Calculated properties

Ba3MgZn2B3O9F3 (space group R3) | vdW-DF-cx | electron effective mass m* 0.49 m0